fluorinated hexagonal (wurtzite) ZnO(10$\bar{1}$0) with a surface F density of 11.9 nm⁻², Cl atom (bonded to 2 Zn of the surface) of reacted ZrCl4 (split into Cl3F2Zr (with F2 from the slab, on O and Zn) and Cl (on Zn)), coverage = 0.75/nm2 by r2SCAN+rVV10 (remark: the surface is metastable, as it has a lower form; other products may be lower) => bond length Cl-Zn (to the surface) 2.30 Å, height above the adsorbate-free surface's top heavy atom 0.1 Å